Simulation summary

| Crystal | Symmetry | Functional | Density of states within about 0.4 eV of the Fermi energy [states/eV per atom] | Electron spin polarization in an energy window around E_F [%] | Maximum atom-resolved spin moment [μ_B] |
|---|---|---|---|---|---|
| hexagonal Mn₅BGe₃ | P6₃/mcm, no. 193 | DFT (r2SCAN) | 0.384 | -23.69 | 2.913 |